an O vacancy with added NH near the interface of amorphous SiO2 on amorphous InGaZnO4, 1.6 Å into the amorphous SiO2 from interface 1 / TASK (remark: one site in one model; shallow levels aren't counted) / charge state stable throughout the band gap of amorphous InGaZnO4: 0.00 e